{"formula": "adsorbed HI on Mo(321)", "xc": "rev-vdW-DF2", "remark": "this method missed its lab check on binding energies", "Gibbs adsorption energy within the harmonic approximation at 200 °C and 10 Pa [eV]": 0.12, "Gibbs adsorption energy within the harmonic approximation at 300 °C and 10 Pa [eV]": 0.34, "Gibbs adsorption energy within the harmonic approximation at 400 °C and 10 Pa [eV]": 0.56}
{"formula": "Si3H8 adsorbed on Si-terminated hexagonal MoSi2(10-11)", "xc": "rev-vdW-DF2", "remark": "this method missed its lab check on binding energies", "Gibbs adsorption energy within the harmonic approximation at 200 °C and 10 Pa [eV]": 0.68, "Gibbs adsorption energy within the harmonic approximation at 300 °C and 10 Pa [eV]": 0.92, "Gibbs adsorption energy within the harmonic approximation at 400 °C and 10 Pa [eV]": 1.16}
{"formula": "adsorbed HCN on Ru(0001)", "xc": "rev-vdW-DF2", "remark": "this method missed its lab check on binding energies", "Gibbs adsorption energy within the harmonic approximation at 200 °C and 10 Pa [eV]": -0.83, "Gibbs adsorption energy within the harmonic approximation at 300 °C and 10 Pa [eV]": -0.58, "Gibbs adsorption energy within the harmonic approximation at 400 °C and 10 Pa [eV]": -0.32}